First-principles data

Compound, Symmetry, Method, Bulk modulus [GPa]
Ra2BaLaPd4, Pm, DFT-r2SCAN, 36
monoclinic Bi1 Na2 Nb1 O6, P2_1/c, DFT-r2SCAN, 121
tetragonal Bi4 Pb3 Pd3, I4/m, r2SCAN+rVV10, 72
monoclinic Al13 N9 O7 Ti1, Pm, DFT-r2SCAN, 170
cubic Er1 La1 Pt4, F-43m, DFT-PBEsol, 176
monoclinic Ag2 Cs1 Pd1 Rb1 Te3, P2_1/m, r2SCAN+rVV10, 28
orthorhombic Cd1 Li2 S4 Si1, Pmn2_1, DFT-r2SCAN, 44
triclinic As1 Br2 La8 Lu1 S8 Sb1 Sc7 Se12, P1, DFT-r2SCAN, 67